DFT (r2SCAN) predicts that Si: silicon with 1 B and 2 O added, and 2 Si removed, in charge state −1, structure c14b47 has an E_rel (start = 0) of -0.49 eV.